| compound | space group | case | theory | remark | result |
|---|---|---|---|---|---|
| RhMoTi2 | P4/mmm | P4/mmm order with 67% unlike pairs | PBEsol | doubtful | density of states within about 0.4 eV of the Fermi level 0.744 states/eV per atom; energy relative to the Fm-3m order -2.960 meV/atom |
| GaZnFe4 | C2/m | spins parallel | N12 | - | density of states within about 0.4 eV of the Fermi level 0.563 states/eV per atom; spin polarisation near the Fermi level -4.27 %; largest spin moment on one atom 2.183 μB |
| BaTa4C6 | P4/mmm | +1% uniaxial strain along [110] | LDA | - | density of states within about 0.4 eV of the Fermi level 0.534 states/eV per atom |
| Ru4LaSb12 | Im-3 | +1.5% uniaxial strain along [001] | r2SCAN | - | density of states within about 0.4 eV of the Fermi level 0.509 states/eV per atom; energy relative to the unstrained cell 3.048 meV/atom; uniaxial stress, positive in tension 2.720 GPa |
| Cu11Co | C2/m | +4.5% biaxial strain in the (010) plane | PBEsol | - | density of states within about 0.4 eV of the Fermi level 0.544 states/eV per atom; spin polarisation near the Fermi level -38.24 %; largest spin moment on one atom 1.345 μB; energy relative to the unstrained cell 37.82 meV/atom; mean in-plane stress, positive in tension 11.45 GPa |
| In2B4PSb5 | P3m1 | -1.5% biaxial strain in the (0001) plane | r2SCAN+rVV10 | - | density of states within about 0.4 eV of the Fermi level 0.293 states/eV per atom; mean in-plane stress, positive in tension -1.355 GPa |
| Co9TaHf2 | R-3m | +2.25% biaxial strain in the (0001) plane | PBEsol | - | density of states within about 0.4 eV of the Fermi level 1.495 states/eV per atom; energy relative to the unstrained cell 17.13 meV/atom; mean in-plane stress, positive in tension 9.622 GPa |
| In2Cu4TiSc | P4/mmm | P4/mmm order with 67% unlike pairs | optPBE-vdW | - | density of states within about 0.4 eV of the Fermi level 0.796 states/eV per atom |
| Co2ScC | P6_222 | +1.2% uniaxial strain along [1-100] | r2SCAN | - | density of states within about 0.4 eV of the Fermi level 0.825 states/eV per atom; energy relative to the unstrained cell 1.152 meV/atom; uniaxial stress, positive in tension 2.654 GPa |
| Sn3CuAgAu7 | Imm2 | -1.2% uniaxial strain along [010] | HSE06 | - | density of states within about 0.4 eV of the Fermi level 0.273 states/eV per atom |
| ordered ScSi1.25Ge0.75 | Cm | - | r2SCAN | - | density of states within about 0.4 eV of the Fermi level 0.385 states/eV per atom |
| Ir7Ge2Si2 | P3m1 | - | r2SCAN | - | density of states within about 0.4 eV of the Fermi level 0.512 states/eV per atom |
| C26H12Br4FeO2S12 | C2/c | -1% biaxial strain in the (001) plane | LDA | - | density of states within about 0.4 eV of the Fermi level 0.107 states/eV per atom; spin polarisation near the Fermi level -36.87 %; largest spin moment on one atom 3.572 μB |
| C24H12Cl4N4O2S8 | P-1 | at 3 GPa | BEEF-vdW | - | density of states within about 0.4 eV of the Fermi level 0.071 states/eV per atom |
| ordered HfZrMo0.75W0.25Ir | P-43m | +1.5% biaxial strain in the (001) plane | r2SCAN+SOC | - | density of states within about 0.4 eV of the Fermi level 0.769 states/eV per atom; energy relative to the unstrained cell 8.985 meV/atom; mean in-plane stress, positive in tension 5.322 GPa |
| CrMo2Nb3C2N4 | Cm | - | mTASK | - | density of states within about 0.4 eV of the Fermi level 0.325 states/eV per atom |